With r²SCAN+rVV10, we obtain for RbNaTl2Br8 (I-4) an average electron effective mass of 0.49 m_e.
Calculations on C26H38N4O8P2 (P-1, No. 2) with r²SCAN+rVV10 yield an average electron effective mass of 7.60 m_e.
Calculations on cesium rubidium gold hydride (CsRbAuH3) (P63/mmc, No. 194) with r2SCAN yield an average electron effective mass of 0.78 m_e.
Calculations on sodium gold bismuth antimonide (Na4Au2BiSb) (Amm2, No. 38) with r²SCAN+rVV10 yield an average electron effective mass of 0.24 m_e.